Calculated properties

According to r2SCAN, the (11-20) surface of YAgF4 in P3 has a surface energy of 0.59 J/m2.